Computed values

Within r2SCAN meta-GGA, VRuB2 (Pmc21, no. 26) is found to have an elastic constant (C44) of 89.2 GPa, an elastic constant (C55) of 221 GPa and an elastic constant (C66) of 207 GPa. V3O2F6 (P-1, no. 2) was studied in r2SCAN+U, where its elastic constant (C44) equals 33.1 GPa, its elastic constant (C55) equals 64.0 GPa, its elastic constant (C66) equals 80.3 GPa, its elastic constant (C14) equals -5.2 GPa, its elastic constant (C15) equals -2.0 GPa and its elastic constant (C16) equals 1.4 GPa. Within r2SCAN meta-GGA, Rb2PbO3 (Cmc21) is found to have an elastic constant (C44) of 24.1 GPa, an elastic constant (C55) of 8.5 GPa and an elastic constant (C66) of 12.6 GPa. CaFe3O5 (Cmcm) was studied in r2SCAN+U, where its elastic constant (C11) equals 315 GPa, its elastic constant (C12) equals 104 GPa, its elastic constant (C13) equals 117 GPa, its elastic constant (C22) equals 253 GPa, its elastic constant (C23) equals 122 GPa and its elastic constant (C33) equals 281 GPa. La3Ru2Ge4 (C2/m, no. 12) was studied in r2SCAN meta-GGA, where its elastic constant (C44) equals 31.4 GPa, its elastic constant (C55) equals 42.6 GPa, its elastic constant (C66) equals 57.5 GPa, its elastic constant (C15) equals 12.8 GPa, its elastic constant (C25) equals 0.5 GPa and its elastic constant (C35) equals -12.9 GPa. Within r2SCAN meta-GGA, EuSn (Cmcm, no. 63) is found to have an elastic constant (C11) of 67.4 GPa, an elastic constant (C12) of 21.6 GPa, an elastic constant (C13) of 24.7 GPa, an elastic constant (C22) of 83.8 GPa, an elastic constant (C23) of 18.2 GPa and an elastic constant (C33) of 81.0 GPa. Within r2SCAN+U, FeO (C2/c, no. 15) is found to have an elastic constant (C44) of 61.4 GPa, an elastic constant (C55) of 70.5 GPa, an elastic constant (C66) of 53.2 GPa, an elastic constant (C15) of 3.7 GPa, an elastic constant (C25) of 19.4 GPa and an elastic constant (C35) of 29.7 GPa. SrCaAl4O8 (Imm2, no. 44) was studied in r2SCAN meta-GGA, where its elastic constant (C44) equals 60.1 GPa, its elastic constant (C55) equals 50.4 GPa and its elastic constant (C66) equals 43.7 GPa.